Computed values

[r2SCAN meta-GGA] CaLaPtAu (Amm2, no. 38): field gradient Vzz (Pt) = -20.9 ×10²¹ V/m², field gradient's asymmetry (Pt) = 0.76, field gradient Vzz (Au) = -8.55 ×10²¹ V/m², field gradient's asymmetry (Au) = 0.57
[r2SCAN+rVV10] RbNaIrBr6 (P312): sizes of spin moments (with spin-orbit coupling, Ir) = 0.09 μB
[r2SCAN meta-GGA] Cu2AuZn3 (Cmmm): quadrupole coupling size (Au) = 121 MHz, highest NQR line (Au) = 60.5 MHz
[r2SCAN+rVV10] ZnInGaTe2Se2 (C2, no. 5): rms displacement at 298 K (Zn, a) = 0.122 Å, rms displacement at 298 K (Zn, b) = 0.125 Å, rms displacement at 298 K (Zn, c) = 0.121 Å, rms displacement at 298 K (In, a) = 0.113 Å, rms displacement at 298 K (In, b) = 0.121 Å, rms displacement at 298 K (In, c) = 0.115 Å
[DD-RSH-CAM] hexagonal antiperovskite Ba3SbN, N vacancy (remark: further charges may be stable): transition level above valence band (+3/+2) = 0.34 eV, transition level below conduction band (+3/+2) = 1.16 eV, transition level above valence band (+2/+1) = 1.16 eV, transition level below conduction band (+2/+1) = 0.34 eV, transition level above valence band (+1/0) = 1.50 eV, transition level below conduction band (+1/0) = 0.00 eV
[HSE06 with spin–orbit coupling] Ba4Bi3SbO12 (C2/m, no. 12): undoped carriers of each sign (600 K) = 2.2e+14 per cm³
[r2SCAN+rVV10 shifted to the HSE06 gap] CNS2F5 (P-1, no. 2): Abbe number = 25
[r2SCAN meta-GGA] Ta2FeCoRh2Zn2 (P-4m2, no. 115): elastic constant (C66) = 30.6 GPa